Simulation summary

[r2SCAN] ZnRu2O5 in Cmcm: mean atomic volume = 11.9 Å3/atom